Simulation summary

| Formula | Case | Functional | Si-Ge Wiberg bond order (bond to the leaving group) | Partial charge on the central Si from IAO population analysis [e] | IAO-derived partial atomic charge on the Ge being displaced [e] | WBI of the newly formed Si–F bond |
|---|---|---|---|---|---|---|
| the first intermediate in the aqueous cleavage of the Si-Ge bond of SiH(OH)2-GeH3 (a cluster model of SiGe) by HF2⁻ with NH4⁺ | 3 further explicit waters, etchant at 1 mol/L, its parts already together, associative path; at this point: adduct | ωB97M-V/SMD//B3LYP-D4 | 0.89 | 1.30 | 0.12 | 0.41 |